According to LAK on r2SCAN geometries, an O atom (bonded to 1 In, 1 Ga and 1 Zn; 3.09 Å from the defect) at interstitial H (charge -1; as a hydroxyl; nearest metals Zn at 2.4 Å, In at 2.7 Å, Ga at 3.0 Å, Zn at 3.4 Å and Zn at 4.0 Å) in low-density amorphous structure of InGaZnO₄ at 4.75 grams per cubic centimetre (remark: such values missed their lab check; a learned potential made the glass; metals trap two of the electrons, and in HSE06 such forms are almost never as stable as charge +1; includes a lasting rearrangement of the glass; the sign means little, as η is near 1) has a NQCC C_Q for ¹⁷O of 5.06 MHz.